According to r2SCANh, TeO2 (C2) has a theoretical band gap Eg of 3.84 eV. In the lab, TeO2 (amorphous) shows an optical gap of 3.37 eV.
According to revM06, HfS2I2 (P-1) has a theoretical band gap Eg of 3.93 eV.
At the GGA-PBEsol level, MgY3Al2 (P4/mmm) shows a theoretical band gap Eg of 0.00 eV.
According to GGA-PBEsol, CsPbInBr5Cl (P1) has a theoretical band gap Eg of 2.60 eV.
According to SCAN+rVV10, SiO2 (P6_222) has a theoretical band gap Eg of 6.15 eV. In experiments on SiO2 (amorphous), the band gap is 8.8 eV (photoconductivity threshold taken as the gap).
According to HSE06 hybrid DFT, KHCl2 (R-3m) has a theoretical band gap Eg of 6.76 eV.
According to B3LYP, Zn3S2Se (P-4m2) has a theoretical band gap Eg of 3.13 eV.
At the GGA-PBEsol level, Pd4AuAgSn4 (Pm) shows a theoretical band gap Eg of 0.00 eV.
According to PBEsol+DMFT, body-centered tetragonal NbO2 (I4_1/a) has a theoretical band gap Eg of 0.41 eV. Experimentally, NbO2 (I41/a) has a band gap of 0.88 eV.
At the MS1 level, SnSi6C3Ge4 (Cm) shows a theoretical band gap Eg of 0.00 eV.
According to HSE06 hybrid DFT, La3Ni2S6 (I4/mmm) (-2.4% isotropic strain within the (001) plane) has a theoretical band gap Eg of 0.00 eV.
According to HSE06+D3(BJ), HfSnS3Se (Pm) has a theoretical band gap Eg of 0.56 eV.
According to HSE06 hybrid DFT, Ba2MnNiAs2N (P1) (ferromagnetic alignment) has a theoretical band gap Eg of 0.00 eV.
According to r2SCAN meta-GGA, CoAgRu6 (P2/m) (on the lattice of CoAgCu6) has a theoretical band gap Eg of 0.00 eV.
At the HSE06 hybrid DFT level, Ca8Bi3SbO2 (Amm2) shows a theoretical band gap Eg of 1.52 eV.
At the optB86b-vdW level, A15 V3Si (Pm-3n) (uniaxially strained by +1.5% along [111]) shows a theoretical band gap Eg of 0.00 eV. Experiment gives unstrained V3Si (Pm-3n) a band gap of 0 eV (a metal, no gap).